First-principles data

Calculations on the gas-phase dissociation SbCl2I⁻ → SbCl2 + I⁻ with ωB97M-V//ωB97X-D3(BJ) (remark: not checked against measurements) yield an energy change on dissociation at 0 K of 1.15 eV.

With ωB97M-V//ωB97X-D3(BJ), we obtain for the gas-phase dissociation BHEt⁻ → BH + C2H5⁻ (remark: not checked against measurements; a ground state's spin is unsure) an energy change on dissociation at 0 K of 3.83 eV.

With ωB97M-V//ωB97X-D3(BJ), we obtain for the gas-phase dissociation AcOnBu⁻ (in loosely held pieces) → CH3CH2CH2CH2OCO⁻ + CH3 (parent molecule: butyl acetate) (remark: not checked against measurements; the ion is at best metastable) an energy change on dissociation at 0 K of 2.38 eV.

Calculations on the reaction FeBr(CO)<sub>4</sub>⁺(g) → Fe(CO)<sub>4</sub>(g) + Br⁺(g) with ωB97M-V//ωB97X-D3(BJ) (remark: not checked against measurements; a ground state's spin is unsure) yield an energy change on dissociation at 0 K of 6.49 eV.

With ωB97M-V//ωB97X-D3(BJ), we obtain for the WOS⁻ + S dissociation channel of isolated WOS<sub>2</sub>⁻ (remark: not checked against measurements) an energy change on dissociation at 0 K of 5.98 eV.

With ωB97M-V//ωB97X-D3(BJ), we obtain for the gas-phase dissociation TiF4(SMe2)⁺ (in loosely held pieces) → TiF3(SMe2)⁺ + F (remark: not checked against measurements) an energy change on dissociation at 0 K of 3.54 eV.

With ωB97M-V//ωB97X-D3(BJ), we obtain for ScCl<sub>2</sub>(AsH<sub>3</sub>)⁺ formation from gaseous ScCl<sub>3</sub>(AsH<sub>3</sub>)⁺ by neutral loss of Cl (remark: not checked against measurements) an energy change on dissociation at 0 K of 1.66 eV.

With ωB97M-V//ωB97X-D3(BJ), we obtain for the gas-phase dissociation Fe(allyl)⁻ → Fe⁻ + allyl (remark: not checked against measurements; unsure, as CCSD(T) disagrees) an energy change on dissociation at 0 K of 1.89 eV.

Calculations on SCl⁺ formation from gaseous SFCl⁺ by neutral loss of F with ωB97M-V//ωB97X-D3(BJ) (remark: not checked against measurements) yield an energy change on dissociation at 0 K of 3.52 eV.

Calculations on the gas-phase dissociation SnF4(thf)⁻ (in loosely held pieces) → SnF3(thf)⁻ (as loosely held pieces) + F (thf: tetrahydrofuran) with ωB97M-V//ωB97X-D3(BJ) (remark: not checked against measurements) yield an energy change on dissociation at 0 K of 2.78 eV.

Calculations on the gas-phase dissociation Ti(OMe)2⁺ → Ti(OMe)⁺ + OCH3 with ωB97M-V//ωB97X-D3(BJ) (remark: not checked against measurements; unsure, as CCSD(T) disagrees) yield an energy change on dissociation at 0 K of 4.57 eV.

Calculations on the gas-phase dissociation Mo(CO)(PMe3)⁻ → Mo(CO)⁻ + PMe3 with ωB97M-V//ωB97X-D3(BJ) (remark: not checked against measurements; a ground state's spin is unsure; spin-contaminated) yield an energy change on dissociation at 0 K of 1.17 eV.

With ωB97M-V//ωB97X-D3(BJ), we obtain for the reaction GaClI⁺(g) → GaI(g) + Cl⁺(g) (remark: not checked against measurements) an energy change on dissociation at 0 K of 7.41 eV.

Calculations on the gas-phase dissociation WCp(CO)2(NO)⁻ → WCp(CO)2⁻ + NO with ωB97M-V//ωB97X-D3(BJ) (remark: not checked against measurements; a ground state's spin is unsure) yield an energy change on dissociation at 0 K of 3.02 eV.

Calculations on the gas-phase dissociation InMe2(OiPr)⁻ → InMe(OiPr)⁻ + CH3 with ωB97M-V//ωB97X-D3(BJ) (remark: not checked against measurements) yield an energy change on dissociation at 0 K of 1.42 eV.

Calculations on the reaction SnF<sub>2</sub>I⁺(g) → SnFI(g) + F⁺(g) with ωB97M-V//ωB97X-D3(BJ) (remark: not checked against measurements) yield an energy change on dissociation at 0 K of 11.44 eV.

Calculations on the gas-phase dissociation Si(CH2SiMe3)F3⁻ → SiF3⁻ + CH2SiMe3 with ωB97M-V//ωB97X-D3(BJ) (remark: not checked against measurements; the ion is at best metastable; a dipole-bound anion wouldn't show in this basis) yield an energy change on dissociation at 0 K of 1.10 eV.

Calculations on gas-phase fragmentation of the RhH(PF<sub>3</sub>)<sub>2</sub>⁻ anion to H⁻ and neutral Rh(PF<sub>3</sub>)<sub>2</sub> with ωB97M-V//ωB97X-D3(BJ) (remark: not checked against measurements) yield an energy change on dissociation at 0 K of 3.72 eV.

Calculations on ZrF<sub>3</sub>⁺ formation from gaseous ZrHF<sub>3</sub>⁺ by neutral loss of H with ωB97M-V//ωB97X-D3(BJ) (remark: not checked against measurements) yield an energy change on dissociation at 0 K of 0.24 eV.

Calculations on the NbOF⁻ + O dissociation channel of isolated NbO<sub>2</sub>F⁻ with ωB97M-V//ωB97X-D3(BJ) (remark: not checked against measurements; a ground state's spin is unsure) yield an energy change on dissociation at 0 K of 7.56 eV.

With ωB97M-V//ωB97X-D3(BJ), we obtain for the LaCl<sub>2</sub>⁺ + NCO dissociation channel of isolated LaCl<sub>2</sub>(NCO)⁺ (remark: not checked against measurements) an energy change on dissociation at 0 K of 1.26 eV.

Calculations on the gas-phase dissociation SiH(OMe)2⁻ → SiH(OMe) + OCH3⁻ with ωB97M-V//ωB97X-D3(BJ) (remark: not checked against measurements) yield an energy change on dissociation at 0 K of 3.05 eV.

Calculations on the gas-phase dissociation Cu(OAc)⁻ (rearranged) → Cu + OAc⁻ with ωB97M-V//ωB97X-D3(BJ) (remark: not checked against measurements) yield an energy change on dissociation at 0 K of 1.37 eV.

Calculations on the reaction SiF<sub>2</sub>ClI⁺(g) → SiF<sub>2</sub>I(g) + Cl⁺(g) with ωB97M-V//ωB97X-D3(BJ) (remark: not checked against measurements) yield an energy change on dissociation at 0 K of 7.78 eV.

Calculations on the reaction NbBr<sub>5</sub>⁺(g, rearranged) → NbBr<sub>4</sub>⁺(g) + Br(g) with ωB97M-V//ωB97X-D3(BJ) (remark: not checked against measurements) yield an energy change on dissociation at 0 K of 0.35 eV.

With ωB97M-V//ωB97X-D3(BJ), we obtain for gas-phase fragmentation of the MnO<sub>3</sub>Cl⁻ anion to O⁻ and neutral MnO<sub>2</sub>Cl (remark: not checked against measurements; unsure, as CCSD(T) disagrees; the double hybrid and the other functionals disagree; a ground state's spin is unsure) an energy change on dissociation at 0 K of 5.12 eV.

With ωB97M-V//ωB97X-D3(BJ), we obtain for the reaction WO<sub>2</sub>(NH<sub>2</sub>)⁺(g) → WO(NH<sub>2</sub>)(g) + O⁺(g) (remark: not checked against measurements) an energy change on dissociation at 0 K of 12.42 eV.

Calculations on the gas-phase dissociation tBuCHO⁺ → CH3C(CH2)(CH3)CHO + H⁺ (parent molecule: 2,2-dimethylpropanal) with ωB97M-V//ωB97X-D3(BJ) (remark: not checked against measurements) yield an energy change on dissociation at 0 K of 8.41 eV.

With ωB97M-V//ωB97X-D3(BJ), we obtain for gas-phase fragmentation of the GeCl(OH)<sub>2</sub>⁻ anion to Cl⁻ and neutral Ge(OH)<sub>2</sub> (remark: not checked against measurements) an energy change on dissociation at 0 K of 1.33 eV.

With ωB97M-V//ωB97X-D3(BJ), we obtain for the gas-phase dissociation ZrF4(OMe2)⁺ (in loosely held pieces) → ZrF4⁺ + Me2O (remark: not checked against measurements) an energy change on dissociation at 0 K of 4.36 eV.

Calculations on the gas-phase dissociation BEt2Cl⁺ → BEtCl⁺ + C2H5 with ωB97M-V//ωB97X-D3(BJ) (remark: not checked against measurements) yield an energy change on dissociation at 0 K of 1.16 eV.

With ωB97M-V//ωB97X-D3(BJ), we obtain for the gas-phase dissociation Mo(NtBu)(OH)2⁺ → Mo(NtBu)(OH)⁺ + OH (remark: not checked against measurements) an energy change on dissociation at 0 K of 4.45 eV.